DFT results

r2SCAN predicts that TiInCu3S4 (space group P2_1/m) has an electron effective mass me* at 9° from a of 1.2 m_0, an electron effective mass along b of 1.2 m_0 and an electron m* at 9° relative to the a–b plane normal of 4.7 m_0. r2SCAN gives RhSc2Ge2 (space group P4/mbm) a mean atoms-in-molecules (AIM) basin volume for Sc of 11.4 Å^3, a mean atoms-in-molecules (AIM) basin volume for Rh of 23.0 Å^3 and a mean atoms-in-molecules (AIM) basin volume for Ge of 20.6 Å^3. r2SCAN+rVV10 predicts that YCe2Cs2S6 (space group C2/m) has a formation enthalpy of -2.1 eV per atom. r2SCAN predicts that Rb2KAsO4 (space group I-42m) has a me* of 0.46 m_0. r2SCAN gives Nb3RbO8 (space group Pmmn) an electron effective mass along [100] of 0.59 m_0 and an electron effective mass along b of 0.86 m_0. r2SCAN+U gives PuSr2Cs2O6 (space group C2/m) a volume of 21 Å3/atom. r2SCAN gives RhCa2 (space group Fm-3m) a free-carrier plasma energy without interband screening of 3.77 eV, a position of the lowest plasmon resonance of 0.81 eV, an interband transition threshold of 0.72 eV, an above-plasmon transparency window width of 0.00 eV, a localized surface plasmon resonance quality factor −ε1/ε2 at 633 nm of 0.24 and a fraction of incident sunlight absorbed by an opaque specimen of 49 %. r2SCAN+rVV10 gives Sr2BaNa3As2P (space group Amm2) a 5p orbital population per Ba atom (occupied states) of 6.0, an occupied Ba 5p band center relative to the valence band maximum of -13.16 eV, a 4s orbital population per As atom (occupied states) of 1.8, an occupied As 4s band center relative to the valence band maximum of -9.06 eV, a 4p orbital population per As atom (occupied states) of 4.9 and an occupied As 4p band center relative to the valence band maximum of -1.01 eV. r2SCAN gives ZnRh4Sr2As3 (space group P-4m2) a colour parameter L* of 78, an a* value of -3, a CIELAB b* (+ yellow, − blue) of 4 and a C* of 5. r2SCAN gives Pt4IrRh5 (space group P4/mmm) an optical reflectivity R at 450 nm of 75 %, an optical reflectivity R at 550 nm of 79 %, an optical reflectivity R at 633 nm of 80 % and an optical reflectivity R at 650 nm of 80 %. r2SCAN+rVV10 gives Rb2CaThS4 (space group P2/m) an energy separation between the two highest valence bands of 0.01 eV. r2SCAN+rVV10 gives UCsOBr4 (space group C2/m) a 5p orbital population per Cs atom (occupied states) of 6.0, an occupied Cs 5p band center relative to the valence band maximum of -7.19 eV, a 6d orbital population per U atom (occupied states) of 1.8, an occupied U 6d band center relative to the valence band maximum of -3.17 eV, a 5f orbital population per U atom (occupied states) of 2.7 and an occupied U 5f band center relative to the valence band maximum of -1.32 eV. r2SCAN predicts that Ga4CuIrSc2 (space group Amm2) has a density of states at the Fermi energy of 0.36 per eV per atom. r2SCAN predicts that Al9Mn2Ca (space group P6/mmm) has a shear modulus of 62.6 GPa, a Young's modulus of 148 GPa, a Poisson ratio of 0.18, a ρ of 3.29 g/cc, a K of 74.3 GPa and a universal anisotropy factor AU of 0.41. r2SCAN predicts that V6CrAl2 (space group P-3m1) has a net spin moment of 0.0 μ_B/atom. r2SCAN+U predicts that Mn2O(PO4) (space group P-1) has an antiferromagnetic transition temperature of 43 K, a mean-field ordering temperature of 223 K, a Weiss constant θ of 114 K, a width of the magnon spectrum of 51 meV and a maximum spin wave speed c_max of 3.7 km s⁻¹. r2SCAN gives InPdRhBa6 (space group P312) an imaginary part of the interband dielectric function at 0.5 eV of 44, an imaginary part of the interband dielectric function at 0.75 eV of 35, an imaginary part of the interband dielectric function at 1 eV of 19, an imaginary part of the interband dielectric function at 1.25 eV of 15, an imaginary part of the interband dielectric function at 1.5 eV of 13 and an imaginary part of the interband dielectric function at 2 eV of 9.3. r2SCAN predicts that AuPdSc (space group I4mm) has a free-carrier plasma energy without interband screening of 4.49 eV, a lowest bare plasma energy over all polarisations of 4.38 eV, a position of the lowest plasmon resonance of 10.89 eV, a fraction of incident sunlight absorbed by an opaque specimen of 50 %, a fraction of daylight transmitted by a 10-nm-thick film of 41 % and a hyperbolic bandwidth of 0.00 eV. r2SCAN gives Al3CoNb3Si2 (space group P-62m) a 3p orbital population per Si atom (occupied states) of 2.8 and an occupied Si 3p band center relative to the Fermi level of -4.02 eV. r2SCAN+rVV10 predicts that BiCoLa3 (space group I4/mcm) has a La 5d projected DOS at the Fermi level (states/eV per La atom) of 0.61, a La 4f projected DOS at the Fermi level (states/eV per La atom) of 0.078, a Co 3d projected DOS at the Fermi level (states/eV per Co atom) of 0.21, a Bi 6s projected DOS at the Fermi level (states/eV per Bi atom) of 0.010 and a Bi 6p projected DOS at the Fermi level (states/eV per Bi atom) of 0.089. r2SCAN predicts that Sn2Cu2Ce (space group P4/nmm) has a volume of 21 Å3/atom. r2SCAN+rVV10 predicts that Sn2SeS3 (space group Pm) has a shear modulus of 21.7 GPa, a Young's modulus of 53.9 GPa, a Poisson ratio of 0.24, a ρ of 4.77 g/cc, a K of 24.5 GPa and a universal anisotropy factor AU of 5.0. r2SCAN+rVV10 predicts that ULiK2Se4 (space group P2/m) has an energy separation to the next valence band of the same spin of 0.00 eV. r2SCAN+rVV10 gives C7H3NO5W (space group P2_1/c) a calculated lowest direct energy gap with spin–orbit effects of 2.78 eV.